First-principles data

| Formula | Symmetry | System | Theory | Remark | Result |
|---|---|---|---|---|---|
| Hf3S2Se2Te2 | #5 | nanosheet, layer count 2 | mBEEF | - | ionization energy 5.77 eV |
| PtSrSb(11-20) surface | #187 | 9.0-Å-thick slab | r2SCAN+SOC | - | density of states within about 0.2 eV of the Fermi energy 0.699 states/eV per atom |
| SnMg4Se3Te2 | #8 | - | PBEsol | - | optical absorption threshold at 10 per micron 1.872 eV; reflectivity R(λ = 589 nm) 41.15 %; real part of the complex refractive index at 589 nm 4.257; extinction coefficient at 589 nm 1.141; real part of the complex refractive index at 193 nm 1.542; extinction coefficient at 193 nm 2.529 |
| ZnNb4Si | #124 | - | r²SCAN | - | atomic volume 16.5 Å^3/atom |
| Ag5Pd2 | #12 | neutral Pd vacancy defect (VPd), cell size N_atoms = 28 | MS1 | - | density of states within about 0.4 eV of the Fermi energy 0.288 states/eV per atom |
| GaIn4As2Sb3(100) surface | #44 | 4.4-Å-thick slab | PBEsol | - | EA 4.01 eV |
| Ca2ZnO3 | Cmc21 | (100) surface, 11.2 Å film | HSE06 | - | calculated energy gap 3.15 eV |
| Cu2SrAsSb | #129 | - | SevenNet-0 (machine-learned potential) | without LO-TO splitting | highest Γ-point phonon frequency 179 cm-1 |
| Ni6VGe6 | #191 | - | r2SCAN+rVV10 | - | density of states within about 0.4 eV of the Fermi energy 0.477 states/eV per atom; near-E_F spin polarization -10.83 %; highest spin magnetic moment among all atomic sites 2.079 μ_B |
| Ca2LaIn9 | P4/mmm | Sr substituting for Ca, 1 in 4 | PBEsol | - | substitutional energy 0.14 eV |
| CrLa2CaO6 | #148 | F at the O position (FO), 1/18 substitution | r²SCAN | doubtful: the cells may differ in a second way, such as a distortion that only some of them made, so their differences needn't come from the stated change | density of states within about 0.4 eV of the Fermi energy 0.171 states/eV per atom |
| UScCsSe5 | #63 | neutral Sc self-interstitial (Sc_i), cell size N_atoms = 32 | vdW-DF-cx | - | density of states within about 0.4 eV of the Fermi energy 0.895 states/eV per atom; near-E_F spin polarization 72.42 %; net spin magnetic moment per cell 10.58 μ_B; highest spin magnetic moment among all atomic sites 2.363 μ_B |